Simulation summary

a-SiO2 surface with an areal OH density of 4.1 × 10¹⁴ cm⁻², reaction O-H* + O-Y(MeCp)2* → (O)2Y(MeCp)* + MeCpH (later ligand exchange; following O-H* + Y(MeCp)3 → O-Y(MeCp)2* + MeCpH; the grafted Y is bonded to one O and one OH of the surface), 1.45 nm² cell by HSE06-D3(BJ)//r2SCAN+rVV10 (remark: one patch of a glass that a learned potential made) → vacuum-aligned lowest empty level of the slab after reaction and purge of any gaseous product -2.26 eV